DFT results

Within PBE0-D3(BJ)/SMD//B3LYP-D4, the hydrolysis of the Ge–H bond in the germanium cluster model Ge(GeH3)2(OH)–H in aqueous solution (extra explicit H2O: 3, medium: pure water, path: associative, not the lowest found) (remark: this method missed its lab check; ωB97M-V's barriers for Ge and SiGe are far above those from measured etch rates) is found to have an activation free energy at 25 °C (largest rise from the reactants or any earlier minimum) of 152.7 kJ/mol.

the aqueous cleavage of the Si-H bond of Si(SiH3)3-H (a cluster model of silicon) by HF (3 further explicit waters, etchant at 1 mol/L, direct path with no adduct) was studied in r²SCAN-D4/SMD//B3LYP-D4 (remark: this method missed its lab check), where its activation free energy at 25 °C (largest rise from the reactants or any earlier minimum) equals 97.0 kJ/mol and its log₁₀(k_TST/s⁻¹) per bond (25 °C, [etchant] = 1 M) equals -4.2.

Si–O bond cleavage in Si(OSiH3)(OH)2-OSiH3 (a cluster model of SiO2) by NH3 in aqueous solution (extra explicit waters: 3, etchant: 1 M, mechanism: associative) was studied in ωB97M-V/C-PCM//B3LYP-D4 (remark: this method missed its lab check), where its activation free energy at 25 °C (largest rise from the reactants or any earlier minimum) equals 130.6 kJ/mol and its log₁₀(k_TST/s⁻¹) per bond (25 °C, [etchant] = 1 M) equals -10.1.

Si–Si bond cleavage by water in the Si cluster model SiH2(OH)-Si(OH)3 in the aqueous phase (+3 explicit H2O, pure H2O, associative) was studied in ωB97M-V/SMD//B3LYP-D4 (remark: this method missed its lab check), where its activation free energy at 25 °C (largest rise from the reactants or any earlier minimum) equals 109.1 kJ/mol and its log10 of the reaction rate per bond in 1/s from the Eyring equation for pure water at 25 °C equals -6.3.

the aqueous cleavage of the Sc-O bond of Sc(OH)F(H2O)-OSc(OH)2(H2O) (a cluster model of Sc2O3) by HF (3 further explicit waters, etchant at 1 mol/L, an alternative to the lowest path found, a path on which the metal first binds the new group) was studied in r²SCAN-D4/SMD//B3LYP-D4 (remark: this method missed its lab check; the metal has fewer neighbors than in many solids, so may react far more easily than its film; the metal may hold too few waters; ωB97M-V's barriers on metals are below measured ones; forms with a further bridge, which can be much lower, were left out), where its activation free energy at 25 °C (largest rise from the reactants or any earlier minimum) equals 44.7 kJ/mol.

Within PBE0-D3(BJ)/SMD//B3LYP-D4, attack of OH⁻ in water that cleaves the Si–N bond at the Si(OH)-NH corner of a Si4(NH)6 cage (a model of silicon nitride with the other corners H-capped) (extra explicit waters: 3, etchant: 1 M, mechanism: associative) (remark: this method missed its lab check; ωB97M-V's Si-N barriers are far below those from measured etch rates) is found to have an activation free energy at 25 °C (largest rise from the reactants or any earlier minimum) of 63.5 kJ/mol and a log₁₀(k_TST/s⁻¹) per bond (25 °C, [etchant] = 1 M) of 1.7.

the aqueous cleavage of the Ge-O bond of GeH3-OH by H2O2 (keeping its O-O bond) (extra explicit waters: 3, etchant: 1 M, mechanism: associative) was studied in PBE0-D3(BJ)/SMD//B3LYP-D4 (remark: this method missed its lab check), where its activation free energy at 25 °C (largest rise from the reactants or any earlier minimum) equals 81.1 kJ/mol and its log₁₀(k_TST/s⁻¹) per bond (25 °C, [etchant] = 1 M) equals -1.4.

Within ωB97M-V/SMD//B3LYP-D4, the aqueous cleavage of the Si-N bond of Si(NH2)-NH at a corner of the cage Si4(NH)6, whose other corners bear H (a cluster model of silicon nitride) by acid hydrolysis with H3O⁺ (with 3 extra explicit water molecules and 1 M etchant, via a direct route with no adduct, other than the lowest route identified) (remark: this method missed its lab check; ωB97M-V's Si-N barriers are far below those from measured etch rates) is found to have an activation free energy at 25 °C (largest rise from the reactants or any earlier minimum) of 16.9 kJ/mol.

the cleavage of the Si–Si bond in the Si cluster model Si(SiH3)3-SiH3 by aqueous HF2⁻ (extra explicit waters: 3, etchant: 1 M, mechanism: associative) was studied in PBE0-D3(BJ)/SMD//B3LYP-D4 (remark: this method missed its lab check), where its activation free energy at 25 °C (largest rise from the reactants or any earlier minimum) equals 144.8 kJ/mol and its log₁₀(k_TST/s⁻¹) per bond (25 °C, [etchant] = 1 M) equals -12.6.

the aqueous oxidation of the Si-H bond of SiH(SiH3)2-H (a cluster model of silicon) by H2O2 with F⁻ (3 extra waters included explicitly, relative to the preassociated etchant at 1 M, multistep oxidation path) was studied in ωB97M-V/SMD//B3LYP-D4 (remark: this method missed its lab check), where its activation free energy at 25 °C (largest rise from the reactants or any earlier minimum) equals 125.5 kJ/mol and its log₁₀(k_TST/s⁻¹) per bond (25 °C, [preassociated etchant] = 1 M) equals -9.2.

the attack of aqueous HF on SiH2(SiH3)–H (molecular model of Si) with Si–H bond rupture (3 extra explicit H2O, [etchant] = 1 M, direct route, no adduct) was studied in LC-ωPBE-D3(BJ)/SMD//B3LYP-D4 (remark: this method missed its lab check), where its activation free energy at 25 °C (largest rise from the reactants or any earlier minimum) equals 90.6 kJ/mol and its log₁₀(k_TST/s⁻¹) per bond (25 °C, [etchant] = 1 M) equals -3.1.

the aqueous cleavage of the Si-H bond of Si(SiH3)2(OH)-H (a cluster model of silicon) by HF (3 further explicit waters, etchant at 1 mol/L, associative path) was studied in ωB97M-V/SMD//B3LYP-D4 (remark: this method missed its lab check), where its activation free energy at 25 °C (largest rise from the reactants or any earlier minimum) equals 65.5 kJ/mol, its log₁₀(k_TST/s⁻¹) per bond (25 °C, [etchant] = 1 M) equals 1.3 and its log10 k_Eyring (second order, per bond, k in L mol⁻¹ s⁻¹, dilute limit, 25 °C) equals 1.3.

rupture of the W–O bond of WO2(OH)-OWO2OH (a molecular model of WO3) on attack by acetic acid in water (pathway other than the lowest located, new ligand first coordinates at the metal center, 3 additional waters treated explicitly, 1 molar etchant) was studied in ωB97M-V/SMD//B3LYP-D4 (remark: this method missed its lab check; the metal has fewer neighbors than in many solids, so may react far more easily than its film; the metal may hold too few waters; ωB97M-V's barriers on metals are below measured ones; forms with a further bridge, which can be much lower, were left out), where its activation free energy at 25 °C (largest rise from the reactants or any earlier minimum) equals 56.0 kJ/mol.

Within r²SCAN-D4/SMD//B3LYP-D4, the cleavage of the Si–N bond of the silicon nitride cluster model Si(OH)3-NH2 by H3PO4 in aqueous solution (extra explicit waters: 2, etchant: 1 M, mechanism: associative) (remark: this method missed its lab check; ωB97M-V's Si-N barriers are far below those from measured etch rates) is found to have an activation free energy at 25 °C (largest rise from the reactants or any earlier minimum) of 27.1 kJ/mol and a log₁₀(k_TST/s⁻¹) per bond (25 °C, [etchant] = 1 M) of 8.0.

Within PBE0-D3(BJ)/SMD//B3LYP-D4, H3O⁺-assisted hydrolysis of NbO(OH)2–ONbO(OH)2 (a cluster mimicking Nb2O5) at the Nb–O bond in water (hydrolytic pathway, 1 M etchant, 3 added explicit waters) (remark: this method missed its lab check; rough, as its top isn't a saddle; the metal has fewer neighbors than in many solids, so may react far more easily than its film; the metal may hold too few waters; ωB97M-V's barriers on metals are below measured ones; forms with a further bridge, which can be much lower, were left out) is found to have an activation free energy at 25 °C (largest rise from the reactants or any earlier minimum) of 44.2 kJ/mol and a log₁₀(k_TST/s⁻¹) per bond (25 °C, [etchant] = 1 M) of 5.0.

Within r²SCAN-D4/SMD//B3LYP-D4, the aqueous cleavage of the Sn-O bond of Sn(OH)3-OSn(OH)3 (a cluster model of SnO2) by H2SO4 (3 further explicit waters, etchant at 1 mol/L, its parts already together, a path on which the metal first binds the new group) (remark: this method missed its lab check; the metal has fewer neighbors than in many solids, so may react far more easily than its film; the metal may hold too few waters; ωB97M-V's barriers on metals are below measured ones; forms with a further bridge, which can be much lower, were left out) is found to have an activation free energy at 25 °C (largest rise from the reactants or any earlier minimum) of 53.1 kJ/mol and a log₁₀(k_TST/s⁻¹) per bond (25 °C, [preassociated etchant] = 1 M) of 3.5.